First-principles data

Crystal, Symmetry, Functional, avg. distance from As to its 10 NNs [Å], avg. distance from Bi to its 10 NNs [Å]
Li3CeBiAs, C2/m, PBEsol, 2.897, 3.012